{"formula": "single In adatom at an A step (with a square microfacet) of Ag(111)", "xc": "transition-state theory on PBEsol with r²SCAN+rVV10's prefactor", "remark": "the same calculation in r2SCAN+rVV10 missed its lab check on barriers", "hop frequency per pathway for crossing the descending step at 25 °C [s⁻¹]": 1.1e+07, "hop frequency per pathway for crossing the descending step at 100 °C [s⁻¹]": 1.1e+08, "hop frequency per pathway for crossing the descending step at 250 °C [s⁻¹]": 1.4e+09, "hop frequency per pathway for crossing the descending step at 400 °C [s⁻¹]": 6.1e+09}